Computed values

r²SCAN with HSE06 band edges run on SrAl2GeO6 (C2/c, monoclinic), substitutional magnesium impurity at the aluminum site finished: (+/0) level relative to the valence band maximum = 0.88 eV, (+/0) level's depth below the conduction band minimum = 4.73 eV, (0/-) level relative to the valence band maximum = 1.08 eV, (0/-) level's depth below the conduction band minimum = 4.54 eV
HSE run on beta-Si3N4, complex of a substitutional boron impurity at the silicon site and a substitutional magnesium impurity at the silicon site (remark: the host may rearrange around B_Si–Mg_Si(+1)) finished: (+/0) level relative to the valence band maximum = 0.19 eV, (+/0) level's depth below the conduction band minimum = 5.59 eV
r²SCAN run on (10-1) GdP5 surface (P2_1/m, monoclinic), P-terminated, with GdP2 beneath finished: E_surf = 0.8 J/m²
HSE run on Y4Ti3GeO14 (R-3m), Nb on Ti's site finished: (+/0) level relative to the valence band maximum = 3.67 eV, (+/0) level's depth below the conduction band minimum = 0.83 eV, (0/-) level relative to the valence band maximum = 4.00 eV, (0/-) level's depth below the conduction band minimum = 0.49 eV
r²SCAN run on (110) Ho2Ni2In surface (Cmmm, orthorhombic), Ho-terminated, with Ni beneath finished: displacement of surface holmium atoms away from the middle of the slab = -0.12 Å
DD-RSH-CAM run on CaIn2S4 (Cccm), In on S's site, site 8l at 0.21 0.93 0 (remark: further charges may be stable) finished: (3+/+) level relative to the valence band maximum = 1.54 eV, (3+/+) level's depth below the conduction band minimum = 2.05 eV, (+/0) level relative to the valence band maximum = 2.56 eV, (+/0) level's depth below the conduction band minimum = 1.04 eV, (0/-) level relative to the valence band maximum = 2.88 eV, (0/-) level's depth below the conduction band minimum = 0.71 eV
HSE run on (-123) Ca(H2PO4)2·H2O surface (P-1, triclinic), H-terminated, with H (out of CaH4O5), O (out of HPO2), H2O (out of CaH4O5), O (out of PO2), PO (out of PO2), H, CaH2O4 (out of CaH4O5), HPO (out of HPO2), HPO2, CaH3O5 (out of CaH4O5) and PO2 beneath, from the bulk band edges finished: E_vac − E_VBM = 8.0 eV
r²SCAN run on La3InO6 (Cmc2_1, orthorhombic) finished: energy above the hull (EAH) = 29 meV per atom, cohesive energy = 6.33 eV atom⁻¹, density = 6.33 g/cm3